{"compound": "regular Si-Si bond site near the interface in model 3 of the SiO2/Si(001) stack", "system": "1.6 Å into the Si from interface 1, at a site bonded to 1 O + 3 Si", "method": "HSE", "remark": "one site in one model; shallow levels aren't counted", "Fermi-level-independent charge state within the band gap of Si [e]": 0.00}
{"compound": "regular bond between two silicon atoms near the Si(001)/Si4O5N2 interface", "system": "site with 1 N and 3 Si neighbors in amorphous Si4O5N2, 0.1 Å away from interface 2", "method": "HSE", "remark": "one site in one model; shallow levels aren't counted; a lower state of another sort isn't counted", "Fermi-level-independent charge state within the band gap of Si [e]": 0.00}
{"compound": "a regular Si atom (as a self-trapping site) near the interface of HfO2/SiO2 on Si(001)", "system": "0.9 Å into the amorphous SiO2 from interface 3, the second interface of SiO2 with HfO2, at a site bonded to 4 O", "method": "HSE", "remark": "one site in one model; shallow levels aren't counted", "Fermi-level-independent charge state within the band gap of Si [e]": 0.00}